Crystal & Symmetry & System & Theory & A(¹³C) principal value (smallest in magnitude) [MHz] & Middle principal component of the carbon-13 HFC tensor (ordered by magnitude) [MHz] & ¹³C hyperfine tensor eigenvalue with the largest absolute value [MHz] & Core-polarization correction to the ¹³C Fermi-contact hyperfine coupling [MHz] \\
\hline
C & Fd-3m & N on C's site next to O on C's site, charge 0, spin 1/2, about Cs symmetry, nucleus: C with 4 C at 1.53 to 1.55 Å, 2.33 Å from the atom with the most spin, mean of 2 alike & HSE06 & 41.6 & 41.9 & 54.7 & -3.44 \\